We ran HSE06 on the Al<sub>Si</sub>–As<sub>Si</sub> complex in alpha-quartz SiO<sub>2</sub> (total magnetic moment 1 μB for q = +1 and 0 μB for q = 0) (remark: such energies were too low in their lab check) and found that its photon energy of vertical emission on electron capture at charge +1, if radiative is 6.08 eV and its vertical hole photoionization energy of the defect in charge state +1 is 1.74 eV.
We ran HSE06 on a La<sub>Hf</sub> center in ferroelectric orthorhombic HfO<sub>2</sub> (total magnetic moment 3 μB for q = +2 and 2 μB for q = +1) (remark: the same atoms are lower as another defect; the spin is unsure; such energies were too low in their lab check) and found that its photon energy of vertical emission on electron capture at charge +2, if radiative is 4.21 eV and its vertical hole photoionization energy of the defect in charge state +2 is 1.88 eV.
We ran HSE06 on a Sb<sub>Ga</sub> center in beta-Ga<sub>2</sub>O<sub>3</sub> (space group C2/m) (at the Ga site with 6 O neighbors (average distance 2.00 Å), spin moment 1 μB in the +1 charge state and 0 μB in the 0 charge state) (remark: one charge is never the lowest (negative U); the host also self-traps holes; such energies were too low in their lab check) and found that its vertical transition energy for radiative hole capture, initial charge state 0 is 2.11 eV.
When interstitial N in HfZrO4 (space group Pc) (net spin 1 μB at charge 0 and 0 μB at charge -1) is calculated with DD-r2SCAN (remark: the host also self-traps holes; such values missed their lab check), the vertical transition energy for radiative hole capture, initial charge state -1 is 1.25 eV and the vertical hole photoionization energy of the defect in charge state 0 is 4.80 eV.